Formula	Symmetry	Case	Theory	Remark	Result
interstitial H atom in the vicinity of the a-Al2O3/a-InGaZn4O7 interface	-	2.2 Å into the amorphous InGaZn4O7 from interface 1, bonded to 1 O at charge +1, bonded to 2 Ga at charge -1	TASK	one site in one model; the same calculation in HSE06 missed its lab check	effective U for charge state 0 -4.10 eV
amorphous HfO2 with 6.7 OH per nm²	-	bis(ethylcyclopentadienyl)ruthenium adsorbed on a full inhibitor layer of bis(dimethylamino)dimethylsilane (bound by SiMe2(NMe2)2 + H* → SiC4H12N* + C2H7N; 1.7 per nm²), 1.19 nm² cell, gas at 10 Pa	transition-state theory on HSE06-D3(BJ)//r2SCAN+rVV10	not checked against measurements; one patch of a glass that a learned potential made; with estimated vibrations	log10 θ_mol,eq (fractional, non-reactive) at 250 °C -6.5
fluorinated α-Al2O3(0001) with 10.2 F/nm²	-	top Al atom (originally bonded to 3 F and 3 O) carrying 1 acac (the surface has 1 F fewer), in a rebuilt form of the surface, 1.37 nm² cell	r2SCAN+rVV10	the starting site has a lower form; the surface has many rebuilt forms, and lower ones may exist	Al Bader charge 2.61 e; total Bader charge on the ligands -0.82 e; outward relaxation of the Al atom -0.04 angstrom; shortest Al-surface bond distance, d_min 1.78 angstrom; Nb(Al–surface), remaining 4
SnO2 (tetragonal, P42/mnm) with 4.17% As occupancy of the Sn site (1.1×10²¹ cm⁻³)	-	periodic array of neutral dopants, at the undoped r2SCAN lattice, no spin-orbit coupling	LAK on r2SCAN geometries	not checked against measurements	height of the Fermi level above the conduction band bottom in the undoped crystal with the same free-electron density and a uniform neutralising background 1.253 eV
OH-terminated α-cristobalite SiO2(101), 4.9 single SiOH/nm²	-	reaction O-Mo(NMe2)3* + H2O → O-Mo(NMe2)2(OH)* + HNMe2 (co-reactant's ligand exchange; following O-H* + Mo(NMe2)4 → O-Mo(NMe2)3* + HNMe2; the grafted Mo is bonded to one O of the surface), 1.63 nm² cell	r2SCAN+rVV10	not checked against measurements; a structure isn't fully relaxed	overall reaction energy at the best site found, separated reactants to separated products -0.33 eV; E(adsorbed products) − E(separated reactants), before desorption -0.83 eV; desorption energy of the gas-phase product 0.92 eV
clean molybdenum (110) surface	-	tetrakis(dimethylamido)hafnium adsorbed on a full inhibitor layer of acetylacetone (enol) (bound by Hacac → C5H7O2* + ½ H2; 3.3 per nm²), 1.54 nm² cell, gas at 10 Pa	transition-state theory on rev-vdW-DF2//r2SCAN+rVV10	not checked against measurements; with estimated vibrations	log10 θ_mol,eq (fractional, non-reactive) at 250 °C -10.0
amorphous indium gallium zinc oxide with an atomic ratio of In:Ga:Zn = 3:1:2	-	O atom (bonded to 1 In, 1 Ga and 1 Zn; 2.91 Å from the defect) at an O vacancy holding one H (charge +1; as H on metal; the missing O was bonded to 3 In and 1 Zn; nearest metals Zn at 2.0 Å, In at 2.2 Å, In at 2.5 Å, In at 2.5 Å and In at 3.6 Å)	r²SCAN	such values missed their lab check; a learned potential made the glass	¹⁷O NMR quadrupolar coupling parameter C_Q -3.30 MHz; quadrupole asymmetry parameter η 0.52
amorphous InGaZnO4 cooled from the melt at 3 K/ps	-	Ga atom (neighbours O at 1.83, 1.86, 1.87 and 1.90 Å; nearest metal Zn at 3.16 Å; 2.92 Å from the defect) at interstitial H (charge +1; as a hydroxyl; nearest metals Ga at 2.4 Å, In at 2.6 Å, Zn at 2.7 Å, Zn at 2.7 Å and Ga at 2.9 Å)	r²SCAN	such values missed their lab check; a learned potential made the glass	C_Q(⁷¹Ga) 11.9 MHz; quadrupole asymmetry parameter η 0.08
amorphous In-Ga oxide (In:Ga = 1:5)	-	O atom (bonded to 3 Ga; 3.82 Å from the defect) at interstitial H (charge -1; as H on metal; nearest metals Ga at 1.6 Å, Ga at 2.6 Å, Ga at 3.1 Å, Ga at 3.2 Å and Ga at 3.3 Å)	LAK on r2SCAN geometries	such values missed their lab check; a learned potential made the glass; usually not the lowest form at this charge	¹⁷O NMR quadrupolar coupling parameter C_Q 5.71 MHz
a vacancy of W beside O on Se's site in free-standing monolayer 2H-WSe2	-	-	r2SCAN+rVV10 + spin-orbit coupling	such values missed their lab check	(−1/−2) double acceptor level above the valence band 1.58 eV; (−1/−2) double acceptor level below the conduction band -0.17 eV; vacuum-referenced (-1/-2) charge transition level -3.51 eV
monoclinic ZrO2	P21/c	Si on Zr's site, charge +1, spin 1/2, about C1 symmetry, nucleus: Zr with 7 O at 2.08 to 2.19 Å, 2.08 Å from the atom with the most spin	r2SCAN on HSE06 geometries	the isotropic part lacks core polarization; in a test radical the isotropic part was over 25% off the all-electron value	⁹¹Zr anisotropic hyperfine coupling constant b (A∥ = a + 2b) 0.45 MHz
EI fragmentation Ge(NCO)4 + e⁻ → [NCO]⁺ + Ge(NCO)3 + 2e⁻ (gas phase)	-	-	B2GP-PLYP-D3(BJ)//ωB97X-D3(BJ)	not checked against measurements	0 K thermochemical threshold energy 15.97 eV
clean Si(001)-2×1	-	band of the symmetric Si-H stretch of SiH2 bonded to two Si (one mode per cell) at the reacting site after the step SiH2(g) → SiH2* (at the two atoms of one dimer (bare Si and bare Si)), 2.4 nm² cell	rev-vdW-DF2	the product may have lower forms	harmonic frequency ω 2120 1/cm
C1 Ta1	Fm-3m, No. 225	γ-line for a rigid shift of 1/2[110] on the (001) plane	r²SCAN	not checked against measurements	unstable stacking-fault energy, relaxed only along the normal 2476 mJ/m²; fractional slip displacement at the energy maximum, relaxed only along the plane normal 0.5; peak restoring shear stress from the GSFE curve, normal-only relaxation 31.90 GPa
gas-phase dissociative ionization e⁻ + TaEtCl2 → TaEtCl⁺ (rearranged) + Cl + 2 e⁻	-	-	PBE0-D3(BJ)//ωB97X-D3(BJ)	not checked against measurements; a ground state's spin is unsure	0 K thermochemical threshold energy 11.63 eV
(Ca, V) co-doped layered hexagonal AlN with 16.7% Ca and 8.33% V on the cation sites, layers held flat	-	stress-free, one quasi-random Al36Ca8V4N48 cell	r2SCAN+rVV10	the same calculation in HSE06 missed its lab check	calculated E_gap (counting any defect levels) 0.24 eV
antipolar orthorhombic Pbca Hf0.5Zr0.5O2 with a magnesium cation fraction of 3.12% and a compensating oxygen-vacancy concentration of 1.56% of O sites	-	clamped to the polar phase's (001) plane at -2% biaxial strain, in its own lowest orientation, one quasi-random Zr16Hf15MgO63 cell	r2SCAN+rVV10	not checked against measurements	energy difference from the polar Pca2_1 film, E − E_film(Pca2_1) -45.1 meV per formula unit
La3Pt4Zn4	Immm	r2SCAN structure, axes a < b < c	PBEsol + Boltzmann transport with a constant mean free path	the same calculation in r2SCAN missed its lab check; the mean Hall coefficient's sign depends on the scattering that is assumed; so anisotropic that a polycrystal's value can lie far from the mean	295 K ordinary Hall coeff. (low field, B along a, − for electrons, + for holes) 3.13 ×10⁻¹⁰ m³/C; low-field ordinary Hall constant at 295 K for a field applied along the b direction (positive if hole-like) -1.46 ×10⁻¹⁰ m³/C; initial slope dρ_H/dB of the ordinary Hall resistivity at 295 K for B ∥ c (negative if electron-like) -1.71 ×10⁻¹⁰ m³/C; orientationally averaged weak-field ordinary Hall coefficient at 295 K -0.011 ×10⁻¹⁰ m³/C
the reaction MoOI4* → MoI4* + O* on Si-terminated hexagonal MoSi2(10-11)	-	-	optB88-vdW//rev-vdW-DF2	the same calculation in rev-vdW-DF2 missed its lab check; the saddle has no imaginary mode on a rigid slab; further bonds break past the saddle	forward barrier Ea,fwd, referenced to the adsorbed reactant 0.26 eV; transition-state level on the energy profile, with the gas-phase reactant as zero -3.56 eV
a single Cu adatom on Ru(0001) with Mn in a quarter of its top layer	-	-	r2SCAN+rVV10	this method missed its lab check on metal adatoms; the added element's arrangement is assumed	adsorption energy referenced to the isolated gas-phase atom (negative if bound) -3.669 eV
amorphous indium gallium zinc oxide with an atomic ratio of In:Ga:Zn = 4:2:3	-	O atom (bonded to 2 In, 1 Ga and 1 Zn; 2.83 Å from the defect) at an O vacancy (charge +2; the missing O was bonded to 4 In; nearest metals In at 2.3 Å, In at 2.3 Å, In at 2.6 Å, In at 2.6 Å and In at 3.3 Å)	LAK on r2SCAN geometries	such values missed their lab check; a learned potential made the glass; the sign means little, as η is near 1	¹⁷O NMR quadrupolar coupling parameter C_Q -3.14 MHz
B-doped wurtzite Al0.67Sc0.33N with B on 8.33% of cation sites	-	stress-free, one quasi-random Al28Sc16B4N48 cell	PBEsol	-	static dielectric constant perpendicular to c at fixed strain 10.72; ε∥(0) for E ∥ c at fixed strain 18.36
gas-phase oxidative addition RhCp + CH4 → RhH(CH3)Cp	-	-	transition-state theory with Eckart tunneling on PW6B95-D3(BJ)//ωB97X-D3(BJ)	the same calculation in ωB97M-V missed its lab check on rates; needs a change of spin, so may be far slower; may be far slower at low pressure	log₁₀ k∞ at 100 °C (singlet PES, k∞ in cm³ molec⁻¹ s⁻¹) -15.1; log₁₀ k∞ at 200 °C (singlet PES, k∞ in cm³ molec⁻¹ s⁻¹) -14.6; log₁₀ k∞ at 300 °C (singlet PES, k∞ in cm³ molec⁻¹ s⁻¹) -14.2; log₁₀ k∞ at 400 °C (singlet PES, k∞ in cm³ molec⁻¹ s⁻¹) -13.9
amorphous InZnO_x (In/Zn = 2/1)	-	O atom (bonded to 4 In; 3.32 Å from the defect) at an O vacancy holding two H (charge +2; as one H on metal and a hydroxyl; the missing O was bonded to 2 In and 2 Zn; nearest metals In at 2.0 Å, Zn at 2.1 Å, In at 2.7 Å, Zn at 3.3 Å and Zn at 3.4 Å)	LAK on r2SCAN geometries	such values missed their lab check; a learned potential made the glass	¹⁷O NMR quadrupolar coupling parameter C_Q -2.25 MHz
Nb	Im-3m, No. 229	Hf substitutional	r2SCAN + defect scattering theory	-	residual resistivity increase per at.% of defects, dilute limit 1.01 μΩ cm per at.%
ordered Hf0.5Zr0.5O2	Pc, No. 7	complex formed by an O vacancy and N on the O site, an ordered alloy, in its lowest form at each charge	r²SCAN	not checked against measurements	lowest eigenvalue of the elastic dipole tensor in charge state -1, with the Fermi level at the VBM (positive for lattice expansion) -1.7 eV; elastic dipole tensor, middle principal component, q = -1, EF at VBM, positive if the defect expands the lattice 0.1 eV; largest principal value of the elastic dipole tensor in charge state -1 with the Fermi level at the VBM (positive for lattice expansion) 4.4 eV
Bi/1H-WS2 monolayer with one upper-face S monovacancy (one Bi atom, no substrate)	-	-	rev-vdW-DF2 on r2SCAN+rVV10 geometries	not checked against measurements	out-of-plane diffusion barrier across the sheet from the top side, from the landing site 9.24 eV; penetration barrier from below, relative to the landing site 6.76 eV
isolated neutral Sc–As diatomic system	-	lowest electronic state found, head-on collision, by centre-of-mass energy	scalar-relativistic CCSD(T)	not checked against measurements; less sure, as one determinant describes the pair poorly	apsis of the collision at 30 eV 1.307 angstrom
Al1 Ni1	Pm-3m, No. 221	Mg on the Ni site	PBEsol on r2SCAN geometries	not checked against measurements	defect formation energy of dissolved Mg, chemical potentials fixed by bulk Mg and bulk Ni 2.16 eV
amorphous indium gallium zinc oxide with an atomic ratio of In:Ga:Zn = 1:3:6	-	O atom (neighbours Zn at 1.88 Å (which has 3 O), Zn at 1.89 Å (4 O), In at 2.04 Å (5 O); 2.84 Å from the defect) at an O vacancy (charge +1; the missing O was bonded to 4 Zn; nearest metals Zn at 1.8 Å, Zn at 2.1 Å, Zn at 2.7 Å, Zn at 2.8 Å and Ga at 3.5 Å)	HSE06 on r2SCAN geometries	a learned potential made the glass; this form is never the stable one in HSE06	site-projected s spin magnetisation (PAW sphere) 0.005 electrons; p component of the local spin magnetization in the PAW sphere 0.030 electrons
gaseous [Mg(OEt)2]2	-	-	PBE0-D3(BJ)	-	shortest center-to-ligand Mg-O distance 1.772 angstrom; upper end of the range of central Mg to ligand O distances 1.935 angstrom; intrinsic atomic orbital charge on the central Mg 1.70 e; net Bader charge on the Mg center 1.76 e; distance between the two central atoms 2.865 angstrom
Al1 Cu3	Pmmn, No. 59	Cu vacancy, the 4e Cu site, with the a axis shorter than b	r2SCAN + dilute-defect thermodynamics	not checked against measurements	effective E_f of the defect in stoichiometric material at low T 1.05 eV